DFT results

formula & symmetry & case & theory & remark & result \\
\hline
cubic LiCu$_3$TiTe$_4$ & P-43m & +4.5% biaxial strain in the (111) plane & DFT-PBEsol & - & lowest optical phonon frequency at Γ (imaginary shown as negative) 56.92 cm^-1; ε$_∞$ (isotropic average) 9.600; zero-frequency electronic refractive index (directional average) 3.098 \\
tetragonal Cd$_2$SSe & I4$_1$/amd & at 2 GPa & DFT-r2SCAN & - & lowest optical phonon frequency at Γ (imaginary shown as negative) 50.87 cm^-1 \\
cubic Sn$_2$C & Fm-3m & - & DFT-r2SCAN & - & lowest optical phonon frequency at Γ (imaginary shown as negative) -148.7 cm^-1 \\
rhombohedral PbMoF$_6$ & R-3 & - & DFT-r2SCAN & doubtful: the cell isn't fully relaxed & lowest optical phonon frequency at Γ (imaginary shown as negative) -182.3 cm^-1 \\
K3AgBr2 & I4/mmm & - & MACE-MPA-0 (machine-learned potential) & - & lowest optical phonon frequency at Γ (imaginary shown as negative) 28.84 cm^-1 \\
cubic FePtRhGe & F-43m & - & DFT (LDA) & - & lowest optical phonon frequency at Γ (imaginary shown as negative) -29.67 cm^-1 \\
Zr4CO & P2/m & - & DFT-PBEsol & - & lowest optical phonon frequency at Γ (imaginary shown as negative) 113.0 cm^-1 \\
rhombohedral CaAl$_2$TiO$_6$ & R-3 & - & PET-OMat-S (machine-learned potential) & - & lowest optical phonon frequency at Γ (imaginary shown as negative) 125.3 cm^-1; κ$_l$,avg (300 K) 5.573 W m-1 K-1; lattice thermal conductivity κ$_⊥$ (normal to c) at 300 K 6.708 W m-1 K-1; lattice thermal conductivity κ$_L$ along c at 300 K 3.303 W m-1 K-1; mean κ$_{lat}$ of the monoisotopic crystal at T = 300 K 5.603 W m-1 K-1 \\
orthorhombic Rb$_2$PdF$_3$Br & Amm2 & - & DFT-r2SCAN & - & lowest optical phonon frequency at Γ (imaginary shown as negative) 45.33 cm^-1; ε$_∞$ (isotropic average) 2.669; zero-frequency electronic refractive index (directional average) 1.634 \\
rhombohedral Sc$_2$PbTiO$_6$ & R3 & +1.2% biaxial strain in the (0001) plane & DFT-r2SCAN & - & lowest optical phonon frequency at Γ (imaginary shown as negative) 76.92 cm^-1; ε$_∞$ (isotropic average) 5.590; zero-frequency electronic refractive index (directional average) 2.364; double refraction (n$_e$ − n$_o$) -0.097 \\
Zr3TiBi2P2 & P3m1 & - & DFT-PBEsol & - & lowest optical phonon frequency at Γ (imaginary shown as negative) 71.38 cm^-1 \\
orthorhombic CaIrCu & Imma & - & DFT-PBEsol & - & lowest optical phonon frequency at Γ (imaginary shown as negative) 97.06 cm^-1; dimensionless electron–phonon coupling λ$_{el}$-ph 0.657; electron mean free path at 300 K 3.532 nm \\
delta′-NbN & P63/mmc & +1.6% uniaxial strain along [0001], other dimensions held & HSE12 & - & lowest optical phonon frequency at Γ (imaginary shown as negative) 174.2 cm^-1 \\
tetragonal NaCdP & P4/nmm & - & DFT (LDA) & - & lowest optical phonon frequency at Γ (imaginary shown as negative) 89.91 cm^-1 \\
tetragonal calcium tungstate (CaWO$_4$) & I4$_1$/a & +3.38% shear strain between [110] and [001] & DFT-HSE06 & - & lowest optical phonon frequency at Γ (imaginary shown as negative) 83.72 cm^-1 \\
K2Na2GeO4 & C2/m & on the lattice of K2Na2SnO4 & DFT-PBEsol & - & lowest optical phonon frequency at Γ (imaginary shown as negative) -233.0 cm^-1 \\